Calculated properties

W4ThBaSi4C2 (P4/mmm); PBEsol; calculated band gap: 0.00 eV